* As7B2Ga2In4N in P1, short dopant–dopant distance: PBEsol (remark: doubtful: the reference from which the result counts may be unsound) interaction energy of the pair (negative for attraction) -0.091 eV